First-principles data

Task: estimate the transition-state theory on optB88-vdW//r2SCAN+rVV10 result for the reaction [C4H4N]* + Hf(NMe2)4 → NMe2* + [C4H4N]Hf(NMe2)3 (Hf(NMe2)4 = tetrakis(dimethylamido)hafnium) at a full inhibitor layer of pyrrole (bound by pyrrole + OH* → C4H4N* + H2O; 3.3 per nm²), less one molecule per cell, on amorphous HfO2 with 6.7 OH per nm² (1.19 nm² cell, gas at 10 Pa) (remark: not checked against measurements; from a constrained structure, not a true saddle; one patch of a glass that a learned potential made; the products lie above the transition state; with estimated vibrations).
Answer: log k (base 10, k in s⁻¹) for the surface reaction from the adsorbed state at 250 °C 1.7